First-principles data

PBEsol gives Al2CuNiPt(11-20) surface (P3m1) (film thickness 8.1 Å) a density of states within about 0.2 eV of the Fermi level of 0.535 states/eV per atom.
PBE gives B4MgTi (Immm) a volume of 9 Å³ per atom.
PBEsol gives beta-dimagnesium silicide(110) surface (film thickness 9.0 Å) (remark: doubtful: it includes the strain energy of another functional's geometry) a surface energy of 0.9 J/m².
HSE06@PBE predicts that MgCdZnO3 (Imm2) has a theoretical smallest direct gap of 2.307 eV.
SevenNet-l3i5 (machine-learned potential) predicts that a Zn_In center in CuPt-ordered In0.5Al0.5P (R3m) (substituted fraction x = 1/7) has a substitution energy of 0.0 eV.
PBE predicts that orthorhombic bismuth triselenide(001) surface (film thickness 22.9 Å) has a mean distance to the nearest neighbour of 2.770 Å, a distance between the film's outermost nuclei of 21.87 Å and a shortest distance between two atoms of 2.697 Å.
PBEsol gives a V_N× center (site 7 of 8) in ordered Sn0.5Ge2.5N4 (Pm) (28-site supercell) (remark: doubtful) a net spin moment of the cell of 0.333 μB and a largest spin moment on one atom of 0.022 μB.
PBEsol predicts that a Sb_Si center (site 2 of 2) in HfO8Si2Sn (I-4m2) (substituted fraction x = 1/6) has a net spin moment of the cell of 0.999 μB and a largest spin moment on one atom of 0.212 μB.
PBE+D3(BJ) gives a sheet of GeSSe (P2/m) (5 layers) (remark: doubtful) a density of states within about 0.2 eV of the Fermi level of 0.127 states/eV per atom.
LDA gives HfO4Sn(110) surface (I41md) (film thickness 4.8 Å) an ionization potential of 8.1 eV.
LDA predicts that a B_N center (site 4 of 4) in ordered W0.5Mo0.5N (P3m1) (substituted fraction x = 1/16) has a lattice constant a of 2.825 Å, a lattice constant c of 11.34 Å, a mean distance from the doped site to its 6 nearest neighbours of 2.164 Å and a change in volume per atom of 0.646 %.
r2SCAN+D3(BJ) gives cuprite (dicopper oxide) a theoretical widest gap near the Fermi level of 0.701 eV and a theoretical gap between filled and empty levels of 0.701 eV. Experiment gives it a band gap of 2.1 eV (cuprite).